monoclinic hafnium(IV) oxide, V_O-La_Hf associate, charge -1, on the O site with 3 Hf at 2.04 to 2.14 Å, atom: Hf with 6 O at 2.03 to 2.28 Å, 2.2 Å from the defect by r2SCAN ΔSCF (remark: such values missed their lab check, which had only other elements; the frozen core may make Hf's shifts 10 to 20% too large) -> core-level Hf 4f binding-energy shift (relative to the perfect crystal) -1.18 eV, initial-state part of the Hf 4f shift (relative to the perfect crystal) -0.69 eV, final-state (screening) part of the Hf 4f shift (relative to the perfect crystal) -0.49 eV
gas-phase reaction Mo(MeCp)(CO)(NO) + SiF(OH)(OSiH3)2 → MoH(OSiF(OSiH3)2)(MeCp)(CO)(NO), second reactant: a molecular model of a silanol beside a fluoride; surface modeled: silica by ωB97X-D3(BJ) -> activation entropy at 298 K and 1 bar (from separated reactants, singlet path) -228.5 J/(mol K), zero-point contribution to the activation enthalpy (from separated reactants, singlet path) -4.4 kJ/mol
rhombohedral lanthanum aluminium oxide in R-3c, No. 167, N_O-F_O associate, charge 0, atom: Al with 4 O at 1.83 to 1.90 Å, 1 N at 1.88 Å and 1 F at 2.08 Å, 1.9 Å from the defect by PBEsol ΔSCF on r2SCAN geometries (remark: such values missed their lab check, which had only other elements) -> core-level Al 2p binding-energy shift (relative to the perfect crystal) -0.21 eV
the first intermediate in the aqueous oxidation of the Ga-P bond of Ga(OH)2(H2O)-PH2 (a cluster model of GaP) by H2O2, 1 further explicit water, etchant at 1 mol/L, multistep oxidation; at this point: with the bond whole and a new group other than water on the metal by B3LYP-D4/C-PCM -> Ga-P distance (bond to the leaving group) 2.326 Å
(CH3)2NNH2* dissociation into N(CH3)2* and NH2* on Pt(111) by rev-vdW-DF2 (remark: not checked against measurements) -> reaction energy (each species adsorbed separately) -0.33 eV
a-GaZnO (Ga:Zn = 1:2), O atom (bonded to 1 Ga and 2 Zn; 3.73 Å from the defect) at an O vacancy (charge +2; the missing O was bonded to 1 Ga and 2 Zn; nearest metals Zn at 2.0 Å, Ga at 2.0 Å, Zn at 2.2 Å, Ga at 3.2 Å and Zn at 3.2 Å) by r²SCAN (remark: such values missed their lab check; a learned potential made the glass; includes a lasting rearrangement of the glass) -> quadrupole coupling C_Q of ¹⁷O 5.39 MHz, field-gradient asymmetry η 0.07
rutile germanium(IV) oxide, vanadium-for-Ge substitution, charge -1, spin 1, about D2h symmetry, nucleus: V with 6 O at 1.97 Å, part of the defect and with the most spin by PBEsol on HSE06 geometries (remark: not checked against measurements) -> quadrupole coupling eQVzz/h of ⁵¹V 9.42 MHz
α-aluminum(III) oxide in R-3c, No. 167, point defect Pt_i, charge +1, spin 1/2, about C1 symmetry, nucleus: O with 4 Al at 1.86 to 1.99 Å, 2.48 Å from the atom with the most spin by HSE06 -> isotropic ¹⁷O hyperfine coupling a 8.26 MHz, axial ¹⁷O hyperfine coupling b (A∥ = a + 2b) 0.93 MHz, quadrupole coupling eQVzz/h of ¹⁷O 2.93 MHz, field-gradient asymmetry η 0.78, net spin on the atom (in its Voronoi cell) -0.009 electrons, net s spin on the atom (in its PAW sphere) -0.001 electrons
columbium carbide (NbC) in Fm-3m, No. 225, vacancy-assisted Sb migration, on C's site, paired with a vacancy of C by r²SCAN -> Bader charge of Sb (at the transition state) -0.22 e, magnetic moment of Sb (at the transition state) 0 μB, relaxation volume (at the transition state) 24.8 Å³, shortest Sb-C distance (at the transition state) 2.10 Å, shortest Sb-Nb distance (at the transition state) 2.53 Å
the reaction N2H4* → 2 NH2* on Mo(321) precovered with 9.0 CO per nm², 1.11 nm² cell by RPBE//rev-vdW-DF2 (remark: the layer has a lower arrangement that the search missed; counts from the reactant's rearranged layer; the search may have missed a lower arrangement of the layer; any barrier to entering the layer is left out) -> energy of the transition state relative to the gas-phase reactant -0.87 eV
(110)-oriented GaP with a clean surface, etch step (*P)2(*PF)GaF → the surface without it + GaF(g) (GaF leaving; once the site has reacted with 1 F2), 1.25 nm² cell by rev-vdW-DF2//r2SCAN+rVV10 (remark: not checked against measurements) -> reaction energy (to the separated products) 2.31 eV, desorption energy of the gaseous product 0.85 eV
T-phase (P4mm) KNbO3 (001) layer between two grounded Ir (001) contacts, 16 cation planes thick, ending in NbO2 below and KO above, fcc Ir strained to fit the film, abrupt single-domain model, polarized toward the top interface, reached by spontaneous reversal from the opposite polarity by r2SCAN+rVV10 (remark: not checked against measurements; sensitive to the k-mesh; a band edge is near the Fermi level in r2SCAN+rVV10, so carriers may spill into the film) -> out-of-plane electric field in the film (negative if it opposes the polarization) -1.0 MV/cm